Relaxed structures from a DFT study of C substituting for Si at the coincidence interface of Si-terminated NiSi2(111) with Ta-terminated WC-type TaN(0001)

They can include metastable forms and reference structures, such as a clean host or a free molecule. Learned potentials proposed many of the starting structures, and made any amorphous part.

A periodic cell (CN36Ni35Si69Ta48), relaxed in r2SCAN with the first 45 atoms held:
189
Lattice="9.52 3.2978 0 -7.616 6.5957 0 0 0 26.9676" pbc="T T T"
Si 3.81 4.396 0.139
N -1.902 5.495 21.661
N 4.791 1.666 21.769
N 1.925 2.19 21.811
N -0.964 2.732 21.757
N 6.663 3.867 21.811
N 0.955 4.912 21.769
N -4.764 6.065 21.757
N -7.614 6.595 21.839
N 5.684 6.611 21.769
N 2.842 7.132 21.811
N 0.023 7.69 21.757
N 3.81 4.396 21.869
Ta -2.245 3.911 23.131
Ta -0.358 5.991 23.131
Ta -3.103 6.585 23.131
Ta 6.404 2.234 23.228
Ta 0.64 3.231 23.228
Ta 4.386 7.724 23.228
Ta -1.256 1.156 23.312
Ta -5.983 7.106 23.312
Ta 1.533 8.225 23.312
Ta 3.572 2.708 23.351
Ta 5.392 5.034 23.351
Ta 2.467 5.447 23.351
Si -1.953 3.098 25.421
Si 5.538 3.337 25.393
Si 2.029 3.43 25.393
Si 3.864 6.422 25.393
Si -7.614 6.595 25.382
Si -3.953 6.738 25.421
Si 0.2 6.65 25.421
Ni -1.902 5.495 25.767
Ni 0.037 2.178 26.053
Ni -5.744 5.476 26.053
Ni 0.002 8.833 26.053
Ni 3.757 2.24 26.371
Ni 5.704 5.428 26.371
Ni 1.97 5.52 26.371
Si -3.798 4.416 26.811
Si -0.019 4.393 26.811
Si -1.889 7.677 26.811
Si 1.878 1.098 26.934
Si 7.633 4.372 26.934
Si 1.92 7.719 26.934
Si -1.928 5.511 1.31
Si -5.74 5.518 1.45
Si -0.019 8.81 1.447
Si -0.025 2.218 1.451
Si 3.77 2.233 1.64
Si 1.896 5.513 1.637
Si 5.666 5.5 1.638
Ni -1.891 7.685 2.245
Ni 1.836 1.098 2.324
Ni -0.074 4.408 2.264
Ni 7.621 4.401 2.308
Ni -3.836 4.463 2.255
Ni 1.876 7.759 2.321
Ni 3.771 4.414 2.473
Si -1.96 3.322 3.077
Si 1.834 3.313 3.11
Si 5.704 3.298 3.086
Si -3.826 6.64 3.07
Si -0.021 6.61 3.093
Si 3.777 6.644 3.103
Si 9.478 3.327 3.152
Si -0.091 4.437 4.633
Si 7.565 4.442 4.648
Si -3.871 4.473 4.621
Si -1.926 7.72 4.61
Si 1.826 1.13 4.665
Si 3.732 4.432 4.736
Si 1.848 7.763 4.666
Ni -2.009 3.344 5.423
Ni 1.799 3.329 5.447
Ni 5.661 3.323 5.405
Ni 3.746 6.644 5.437
Ni -3.845 6.682 5.414
Ni 9.436 3.36 5.511
Ni -0.031 6.638 5.451
Si 3.74 2.27 6.237
Si -1.962 5.549 6.23
Si 5.634 5.523 6.245
Si -5.751 5.555 6.171
Si -0.111 2.276 6.269
Si 1.843 5.526 6.27
Si -0.091 8.84 6.266
Si -2.023 3.382 7.797
Si 1.777 3.369 7.807
Si 5.604 3.358 7.765
Si 9.407 3.392 7.829
Si 3.728 6.639 7.789
Si -3.855 6.672 7.779
Si -0.093 6.669 7.818
Ni -5.759 5.543 8.437
Ni -1.976 5.567 8.528
Ni -0.13 2.322 8.603
Ni 3.719 2.301 8.565
Ni 1.815 5.524 8.624
Ni 5.596 5.54 8.577
Ni -0.155 8.912 8.601
Si 1.794 1.145 9.204
Si 1.807 7.786 9.193
Si -3.833 4.486 9.43
Si 7.508 4.549 9.448
Si 3.719 4.475 9.465
Si -2.03 7.691 9.485
Si -0.188 4.509 9.591
Si -5.848 5.549 10.732
Si 3.674 2.262 10.903
Si -0.187 8.983 10.905
Si -0.176 2.403 11.044
Si 1.73 5.549 10.992
Si 5.58 5.611 10.961
Ni 1.686 1.156 11.422
Ni 1.742 7.835 11.412
Ni -4.072 4.442 11.718
Ni 7.532 4.599 11.796
Ni 3.676 4.474 11.863
Ni -2.114 7.824 11.868
Ni -0.044 4.455 12.144
Si 1.907 3.202 12.426
Si 9.464 3.296 12.373
Si 5.635 3.407 12.428
Si -2.109 5.528 12.356
Si -4.3 6.633 12.403
Si 3.507 6.754 12.419
Si -0.018 6.986 12.407
C -1.036 2.752 13.029
Ta -2.237 3.837 14.443
Ta 1.62 8.171 14.429
Ta 1.627 0.57 14.468
Ta -1.26 1.091 14.485
Ta 3.549 2.771 14.522
Ta 5.394 4.946 14.515
Ta 2.559 5.434 14.528
Ta 0.594 3.259 14.581
Ta -5.018 4.425 14.553
Ta -0.307 5.965 14.624
Ta -3.12 6.651 14.611
Ta -1.248 8.746 14.566
N 1.924 9.873 15.937
N 4.791 1.668 16.042
N 1.937 2.204 15.987
N -0.967 2.719 15.989
N 6.66 3.835 15.987
N 3.827 4.393 16.002
N 0.977 4.921 16.045
N -1.899 5.478 16.033
N -4.745 6.071 16.003
N 5.719 6.588 16.002
N 2.886 7.117 15.961
N 0.041 7.669 16.001
Ta 0.647 3.283 17.45
Ta -2.219 3.834 17.423
Ta -5.068 4.393 17.434
Ta 8.261 4.38 17.424
Ta 5.408 4.941 17.44
Ta 2.555 5.489 17.45
Ta -6.02 7.14 17.423
Ta 1.608 8.236 17.416
Ta -1.247 8.791 17.448
Ta 3.504 2.746 17.452
Ta -0.299 6.034 17.454
Ta -3.163 6.593 17.454
N 4.771 1.658 18.894
N 1.918 2.189 18.897
N -0.945 2.73 18.88
N 6.674 3.848 18.897
N 3.819 4.394 18.909
N 0.974 4.933 18.896
N -1.896 5.487 18.872
N -4.763 6.045 18.885
N -7.606 6.588 18.886
N 5.712 6.586 18.883
N 2.862 7.139 18.892
N 0.023 7.696 18.886
Ta 6.362 2.207 20.344
Ta 0.646 3.281 20.344
Ta -2.223 3.835 20.303
Ta -0.3 6.04 20.31
Ta -3.171 6.603 20.309
Ta 4.435 7.693 20.34
Ta 3.502 2.752 20.375
Ta 8.255 4.389 20.355
Ta 5.393 4.946 20.372
Ta 2.548 5.486 20.375
Ta -6.026 7.145 20.356
Ta 1.598 8.241 20.355

A periodic cell (CN36Ni35Si69Ta48), relaxed in r2SCAN with the first 45 atoms held:
189
Lattice="9.52 3.2978 0 -7.616 6.5957 0 0 0 26.9676" pbc="T T T"
Si 3.81 4.396 0.139
N -1.902 5.495 21.661
N 4.791 1.666 21.769
N 1.925 2.19 21.811
N -0.964 2.732 21.757
N 6.663 3.867 21.811
N 0.955 4.912 21.769
N -4.764 6.065 21.757
N -7.614 6.595 21.839
N 5.684 6.611 21.769
N 2.842 7.132 21.811
N 0.023 7.69 21.757
N 3.81 4.396 21.869
Ta -2.245 3.911 23.131
Ta -0.358 5.991 23.131
Ta -3.103 6.585 23.131
Ta 6.404 2.234 23.228
Ta 0.64 3.231 23.228
Ta 4.386 7.724 23.228
Ta -1.256 1.156 23.312
Ta -5.983 7.106 23.312
Ta 1.533 8.225 23.312
Ta 3.572 2.708 23.351
Ta 5.392 5.034 23.351
Ta 2.467 5.447 23.351
Si -1.953 3.098 25.421
Si 5.538 3.337 25.393
Si 2.029 3.43 25.393
Si 3.864 6.422 25.393
Si -7.614 6.595 25.382
Si -3.953 6.738 25.421
Si 0.2 6.65 25.421
Ni -1.902 5.495 25.767
Ni 0.037 2.178 26.053
Ni -5.744 5.476 26.053
Ni 0.002 8.833 26.053
Ni 3.757 2.24 26.371
Ni 5.704 5.428 26.371
Ni 1.97 5.52 26.371
Si -3.798 4.416 26.811
Si -0.019 4.393 26.811
Si -1.889 7.677 26.811
Si 1.878 1.098 26.934
Si 7.633 4.372 26.934
Si 1.92 7.719 26.934
Si -1.9 5.502 1.303
Si -0.002 2.198 1.443
Si -5.711 5.503 1.444
Si 0.008 8.8 1.443
Si 3.804 2.224 1.633
Si 1.923 5.496 1.634
Si 5.7 5.487 1.633
Ni -0.047 4.379 2.248
Ni -3.795 4.453 2.244
Ni -1.859 7.677 2.244
Ni 1.871 1.084 2.306
Ni 7.651 4.383 2.315
Ni 1.907 7.739 2.31
Ni 3.809 4.405 2.46
Si 0.004 0.007 3.132
Si -1.927 3.302 3.078
Si 1.877 3.295 3.086
Si 5.733 3.286 3.092
Si -3.791 6.625 3.061
Si 0.013 6.58 3.063
Si 3.823 6.634 3.086
Si 1.898 1.106 4.638
Si -3.799 4.45 4.603
Si -0.036 4.385 4.609
Si -1.866 7.695 4.602
Si 1.906 7.722 4.644
Si 3.808 4.418 4.718
Si 7.629 4.401 4.651
Ni -1.95 3.297 5.433
Ni 1.885 3.311 5.408
Ni 5.716 3.302 5.424
Ni 0.026 6.568 5.404
Ni 3.824 6.64 5.41
Ni -3.78 6.656 5.397
Ni 0.008 0.014 5.477
Si -0.012 2.239 6.203
Si 3.796 2.234 6.245
Si -5.663 5.527 6.199
Si -1.905 5.51 6.218
Si 1.931 5.507 6.221
Si -0.011 8.777 6.173
Si 5.686 5.502 6.26
Si 0.009 0.025 7.774
Si -1.934 3.327 7.797
Si 5.675 3.307 7.774
Si 1.892 3.35 7.759
Si -3.765 6.639 7.759
Si -0.012 6.577 7.764
Si 3.837 6.637 7.762
Ni -0.065 8.777 8.446
Ni 0.012 2.267 8.502
Ni -5.639 5.517 8.502
Ni -1.9 5.504 8.521
Ni 1.94 5.527 8.545
Ni 3.784 2.261 8.595
Ni 5.656 5.505 8.623
Si 7.632 4.414 9.184
Si 1.899 7.765 9.182
Si 1.907 1.113 9.326
Si -1.953 7.637 9.45
Si -3.699 4.422 9.542
Si 3.78 4.439 9.498
Si -0.023 4.491 9.477
Si -0.075 8.831 10.735
Si 0.113 2.25 10.796
Si -5.534 5.576 10.825
Si 3.75 2.322 10.945
Si 1.932 5.667 10.875
Si 5.687 5.515 10.992
Ni 7.71 4.379 11.403
Ni 1.962 7.966 11.413
Ni -1.995 7.78 11.799
Ni 0.265 4.417 11.873
Ni -3.729 4.262 12.015
Ni 3.69 4.497 12.022
Si -4.405 6.987 12.345
Si 0.152 0.208 12.366
Ni 1.785 2.229 12.38
Si -1.638 3.046 12.368
Si 5.837 3.426 12.419
Si -1.813 5.53 12.439
Si 3.634 6.786 12.442
Si 0.177 7.054 12.405
C 2.014 4.002 13.032
Ta 8.198 4.396 14.446
Ta 1.629 8.211 14.429
Ta 1.6 0.564 14.545
Ta 3.52 2.744 14.48
Ta 0.594 3.293 14.529
Ta 5.367 4.962 14.541
Ta 2.568 5.441 14.541
Ta -2.273 3.872 14.613
Ta -5.032 4.424 14.605
Ta -0.313 6.009 14.612
Ta -3.15 6.61 14.559
Ta -1.267 8.738 14.562
N 9.51 3.294 15.949
N 4.755 1.652 16.016
N 1.907 2.219 15.972
N -0.974 2.725 16.009
N 6.643 3.836 15.97
N 3.813 4.384 15.997
N 0.975 4.913 16.014
N -4.753 6.074 16.031
N 2.869 7.149 15.992
N 0.031 7.679 16.002
N -1.899 5.502 16.054
N 5.7 6.59 16.055
Ta 1.581 0.553 17.44
Ta 3.492 2.747 17.441
Ta 0.634 3.286 17.443
Ta 8.247 4.385 17.423
Ta 1.594 8.244 17.423
Ta -1.263 8.792 17.442
Ta -2.223 3.838 17.461
Ta -5.08 4.401 17.463
Ta 5.394 4.938 17.455
Ta 2.545 5.493 17.451
Ta -0.305 6.041 17.455
Ta -3.172 6.601 17.453
N 4.762 1.66 18.89
N 1.91 2.195 18.897
N -0.949 2.73 18.887
N 6.667 3.849 18.896
N 3.809 4.392 18.909
N 0.966 4.935 18.891
N -1.901 5.495 18.879
N -4.769 6.051 18.894
N 5.702 6.586 18.899
N 2.851 7.142 18.898
N 0.012 7.7 18.886
N 1.903 9.89 18.891
Ta 6.357 2.208 20.343
Ta 0.642 3.283 20.344
Ta -2.226 3.837 20.313
Ta -0.303 6.042 20.311
Ta -3.175 6.606 20.312
Ta 4.43 7.695 20.349
Ta 1.585 0.552 20.361
Ta 3.497 2.753 20.374
Ta 8.25 4.39 20.358
Ta 5.388 4.945 20.377
Ta 2.543 5.487 20.376
Ta 1.593 8.243 20.358

A periodic cell (CN36Ni35Si69Ta48), relaxed in r2SCAN with the first 45 atoms held:
189
Lattice="9.52 3.2978 0 -7.616 6.5957 0 0 0 26.9676" pbc="T T T"
Si 3.81 4.396 0.139
N -1.902 5.495 21.661
N 4.791 1.666 21.769
N 1.925 2.19 21.811
N -0.964 2.732 21.757
N 6.663 3.867 21.811
N 0.955 4.912 21.769
N -4.764 6.065 21.757
N -7.614 6.595 21.839
N 5.684 6.611 21.769
N 2.842 7.132 21.811
N 0.023 7.69 21.757
N 3.81 4.396 21.869
Ta -2.245 3.911 23.131
Ta -0.358 5.991 23.131
Ta -3.103 6.585 23.131
Ta 6.404 2.234 23.228
Ta 0.64 3.231 23.228
Ta 4.386 7.724 23.228
Ta -1.256 1.156 23.312
Ta -5.983 7.106 23.312
Ta 1.533 8.225 23.312
Ta 3.572 2.708 23.351
Ta 5.392 5.034 23.351
Ta 2.467 5.447 23.351
Si -1.953 3.098 25.421
Si 5.538 3.337 25.393
Si 2.029 3.43 25.393
Si 3.864 6.422 25.393
Si -7.614 6.595 25.382
Si -3.953 6.738 25.421
Si 0.2 6.65 25.421
Ni -1.902 5.495 25.767
Ni 0.037 2.178 26.053
Ni -5.744 5.476 26.053
Ni 0.002 8.833 26.053
Ni 3.757 2.24 26.371
Ni 5.704 5.428 26.371
Ni 1.97 5.52 26.371
Si -3.798 4.416 26.811
Si -0.019 4.393 26.811
Si -1.889 7.677 26.811
Si 1.878 1.098 26.934
Si 7.633 4.372 26.934
Si 1.92 7.719 26.934
Si -1.903 5.496 1.305
Si -0.004 2.193 1.445
Si -5.712 5.503 1.445
Si 0.009 8.791 1.444
Si 3.802 2.217 1.634
Si 1.926 5.492 1.634
Si 5.7 5.479 1.634
Ni -3.802 4.446 2.24
Ni -0.044 4.375 2.242
Ni -1.861 7.666 2.241
Ni 1.867 1.085 2.317
Ni 7.649 4.37 2.316
Ni 1.913 7.734 2.316
Ni 3.81 4.396 2.463
Si -1.926 3.295 3.059
Si 1.877 3.295 3.096
Si 5.731 3.273 3.095
Si -7.614 6.595 3.141
Si -3.795 6.617 3.058
Si 0.015 6.575 3.06
Si 3.823 6.622 3.095
Si -3.807 4.434 4.6
Si -0.031 4.376 4.601
Si -1.869 7.676 4.6
Si 1.889 1.098 4.652
Si 3.81 4.396 4.722
Si 7.625 4.383 4.651
Si 1.913 7.707 4.652
Ni -1.948 3.289 5.396
Ni 1.884 3.309 5.429
Ni 5.714 3.272 5.429
Ni -3.791 6.637 5.394
Ni 0.03 6.559 5.396
Ni 3.83 6.608 5.429
Ni 1.904 9.892 5.497
Si -0.021 2.228 6.197
Si 3.792 2.213 6.247
Si -5.673 5.502 6.195
Si -1.903 5.496 6.193
Si 1.927 5.504 6.248
Si 5.709 5.472 6.248
Si -0.014 8.758 6.198
Si -1.922 3.309 7.753
Si 5.672 3.258 7.783
Si 9.517 3.297 7.8
Si 1.889 3.351 7.783
Si -3.79 6.604 7.752
Si -0.003 6.573 7.753
Si 3.862 6.581 7.784
Ni -0.001 2.275 8.487
Ni -5.646 5.461 8.485
Ni -1.906 5.496 8.487
Ni -0.068 8.752 8.489
Ni 3.757 2.209 8.606
Ni 5.726 5.446 8.607
Ni 1.939 5.534 8.606
Si 1.853 1.057 9.296
Si 7.678 4.375 9.299
Si 1.891 7.758 9.296
Si -3.689 4.379 9.443
Si 3.807 4.395 9.437
Si -0.047 4.511 9.444
Si -1.984 7.597 9.447
Si 0.048 2.399 10.77
Si -5.566 5.353 10.769
Si -0.205 8.738 10.771
Si 3.687 2.18 10.938
Si 5.778 5.402 10.938
Si 1.945 5.604 10.938
Ni 1.451 0.814 11.573
Ni 8.097 4.143 11.577
Ni 1.879 8.236 11.574
Ni 3.803 4.396 11.846
Ni -3.772 4.198 11.859
Ni 0.147 4.533 11.861
Ni -2.102 7.758 11.866
Si -1.715 2.954 12.352
Si 1.902 3.029 12.444
Si 5.945 3.434 12.444
Si -4.203 6.594 12.357
Si 3.567 6.732 12.445
Si 0.193 6.937 12.354
Si -1.906 5.495 12.482
C 0.002 0 12.921
Ta 1.575 0.59 14.401
Ta 8.222 4.365 14.401
Ta 1.629 8.233 14.4
Ta 3.537 2.774 14.536
Ta 5.35 4.971 14.538
Ta 2.54 5.443 14.538
Ta 0.585 3.322 14.594
Ta -2.278 3.856 14.607
Ta -5.028 4.427 14.592
Ta -0.297 5.989 14.607
Ta -3.133 6.64 14.608
Ta -1.266 8.738 14.593
N -7.614 6.595 15.89
N 4.764 1.667 16.047
N 1.908 2.217 15.973
N -0.979 2.73 16.014
N 6.647 3.839 15.974
N 3.809 4.396 16.016
N 0.969 4.933 16.047
N -4.759 6.078 16.014
N 5.695 6.588 16.047
N 2.873 7.133 15.973
N 0.031 7.678 16.013
N -1.902 5.495 16.059
Ta 1.584 0.556 17.412
Ta 8.248 4.389 17.413
Ta 1.597 8.244 17.412
Ta 3.489 2.75 17.454
Ta 0.633 3.287 17.451
Ta -2.224 3.84 17.46
Ta -5.083 4.404 17.45
Ta 5.395 4.942 17.455
Ta 2.544 5.497 17.455
Ta -0.307 6.045 17.46
Ta -3.176 6.602 17.46
Ta -1.258 8.796 17.45
N 4.763 1.663 18.898
N 1.909 2.192 18.897
N -0.95 2.731 18.888
N 6.669 3.852 18.897
N 3.809 4.396 18.913
N 0.966 4.937 18.898
N -1.902 5.496 18.882
N -4.772 6.053 18.887
N -7.614 6.595 18.879
N 5.7 6.588 18.898
N 2.851 7.145 18.896
N 0.016 7.702 18.887
Ta 6.358 2.209 20.345
Ta 0.642 3.283 20.345
Ta -2.227 3.837 20.312
Ta -0.303 6.043 20.312
Ta -3.176 6.606 20.312
Ta 4.43 7.696 20.345
Ta 1.585 0.552 20.354
Ta 3.497 2.753 20.377
Ta 8.251 4.391 20.354
Ta 5.389 4.947 20.377
Ta 2.543 5.489 20.377
Ta 1.594 8.246 20.354

A periodic cell (CN36Ni35Si69Ta48), relaxed in r2SCAN with the first 45 atoms held:
189
Lattice="9.52 3.2978 0 -7.616 6.5957 0 0 0 26.9676" pbc="T T T"
Si 3.81 4.396 0.139
N -1.902 5.495 21.661
N 4.791 1.666 21.769
N 1.925 2.19 21.811
N -0.964 2.732 21.757
N 6.663 3.867 21.811
N 0.955 4.912 21.769
N -4.764 6.065 21.757
N -7.614 6.595 21.839
N 5.684 6.611 21.769
N 2.842 7.132 21.811
N 0.023 7.69 21.757
N 3.81 4.396 21.869
Ta -2.245 3.911 23.131
Ta -0.358 5.991 23.131
Ta -3.103 6.585 23.131
Ta 6.404 2.234 23.228
Ta 0.64 3.231 23.228
Ta 4.386 7.724 23.228
Ta -1.256 1.156 23.312
Ta -5.983 7.106 23.312
Ta 1.533 8.225 23.312
Ta 3.572 2.708 23.351
Ta 5.392 5.034 23.351
Ta 2.467 5.447 23.351
Si -1.953 3.098 25.421
Si 5.538 3.337 25.393
Si 2.029 3.43 25.393
Si 3.864 6.422 25.393
Si -7.614 6.595 25.382
Si -3.953 6.738 25.421
Si 0.2 6.65 25.421
Ni -1.902 5.495 25.767
Ni 0.037 2.178 26.053
Ni -5.744 5.476 26.053
Ni 0.002 8.833 26.053
Ni 3.757 2.24 26.371
Ni 5.704 5.428 26.371
Ni 1.97 5.52 26.371
Si -3.798 4.416 26.811
Si -0.019 4.393 26.811
Si -1.889 7.677 26.811
Si 1.878 1.098 26.934
Si 7.633 4.372 26.934
Si 1.92 7.719 26.934
Si -1.906 5.517 1.301
Si -0.005 2.216 1.44
Si -5.719 5.521 1.441
Si 0.002 8.815 1.442
Si 3.798 2.24 1.633
Si 1.919 5.516 1.631
Si 5.694 5.507 1.629
Ni -0.051 4.402 2.241
Ni -3.807 4.474 2.239
Ni -1.865 7.693 2.243
Ni 1.865 1.103 2.308
Ni 7.646 4.405 2.303
Ni 1.899 7.76 2.308
Ni 3.805 4.426 2.455
Si -0.007 0.031 3.123
Si -1.933 3.329 3.059
Si 1.87 3.32 3.075
Si 5.731 3.307 3.077
Si -3.797 6.647 3.059
Si 0.007 6.603 3.061
Si 3.813 6.655 3.078
Si 1.884 1.14 4.638
Si -0.043 4.429 4.598
Si 7.616 4.446 4.635
Si -3.816 4.49 4.597
Si -1.875 7.728 4.599
Si 1.894 7.762 4.64
Si 3.798 4.452 4.708
Ni 1.873 3.348 5.391
Ni 5.713 3.339 5.398
Ni -1.962 3.351 5.403
Ni 0.019 6.612 5.404
Ni -3.792 6.695 5.401
Ni 3.808 6.674 5.399
Ni -0.017 0.059 5.466
Si -0.034 2.287 6.176
Si 3.793 2.283 6.218
Si 1.918 5.544 6.214
Si 5.68 5.542 6.221
Si -5.689 5.568 6.168
Si -1.913 5.556 6.208
Si -0.026 8.821 6.179
Si 1.877 3.395 7.734
Si 5.677 3.356 7.746
Si 3.816 6.679 7.748
Si -0.025 0.084 7.767
Si -1.957 3.403 7.765
Si -0.02 6.64 7.764
Si -3.787 6.691 7.766
Ni -5.687 5.569 8.449
Ni -0.023 2.341 8.463
Ni -1.918 5.579 8.513
Ni 1.926 5.555 8.547
Ni -0.07 8.846 8.468
Ni 3.784 2.318 8.552
Ni 5.66 5.556 8.558
Si 1.868 1.17 9.197
Si 7.62 4.481 9.197
Si 1.876 7.797 9.19
Si -0.052 4.55 9.447
Si -3.768 4.504 9.452
Si 3.78 4.473 9.453
Si -1.963 7.703 9.477
Si 0.004 2.362 10.787
Si -5.743 5.579 10.765
Si -0.1 8.905 10.769
Si 3.767 2.319 10.914
Si 1.924 5.624 10.905
Si 5.641 5.564 10.896
Ni 1.817 1.175 11.423
Ni 7.692 4.486 11.427
Ni 1.845 7.887 11.411
Ni -3.992 4.371 11.766
Ni 0.158 4.567 11.819
Ni -2.023 7.944 11.835
Ni 3.805 4.506 11.915
Si -1.995 3.203 12.269
Si -4.088 6.648 12.302
Si -0.006 0.09 12.35
Si 1.934 3.243 12.408
Si 5.871 3.51 12.446
Si 0.014 7.079 12.399
Si 3.535 6.785 12.472
C -1.054 4.507 13.205
Ta 1.622 0.594 14.441
Ta 8.191 4.364 14.438
Ta 1.63 8.178 14.399
Ta 3.536 2.759 14.512
Ta 2.561 5.424 14.543
Ta 0.599 3.292 14.578
Ta -5.018 4.435 14.586
Ta 5.365 4.957 14.562
Ta -0.29 5.943 14.605
Ta -3.145 6.633 14.58
Ta -1.249 8.719 14.558
Ta -2.268 3.816 14.695
N 1.906 9.885 15.907
N 1.917 2.206 15.975
N -0.97 2.721 16.039
N 6.648 3.826 15.984
N 3.814 4.38 16.022
N 0.968 4.917 16.048
N -4.752 6.072 16.013
N 2.874 7.12 15.973
N 0.035 7.671 15.991
N -2.846 8.242 16.029
N -1.894 5.483 16.073
N 5.677 6.576 16.082
Ta 8.253 4.377 17.422
Ta -6.032 7.141 17.417
Ta 1.598 8.238 17.408
Ta -1.258 8.787 17.442
Ta 3.494 2.739 17.451
Ta 0.64 3.277 17.456
Ta -2.228 3.831 17.488
Ta 5.393 4.93 17.467
Ta 2.545 5.486 17.456
Ta -0.303 6.039 17.459
Ta -3.172 6.594 17.457
Ta 4.434 7.693 17.457
N 4.765 1.656 18.895
N 1.912 2.186 18.898
N -0.945 2.723 18.896
N 6.67 3.842 18.901
N 3.81 4.388 18.917
N 0.967 4.932 18.9
N -1.901 5.495 18.886
N -4.771 6.048 18.89
N 5.697 6.581 18.909
N 2.851 7.139 18.899
N 0.017 7.698 18.884
N 1.907 9.885 18.884
Ta 6.359 2.205 20.344
Ta 0.644 3.28 20.348
Ta -2.226 3.834 20.319
Ta -0.302 6.041 20.313
Ta -3.175 6.604 20.313
Ta 4.429 7.694 20.348
Ta 1.586 0.549 20.356
Ta 3.498 2.749 20.377
Ta 8.252 4.387 20.358
Ta 5.389 4.943 20.382
Ta 2.544 5.485 20.378
Ta 1.594 8.242 20.354
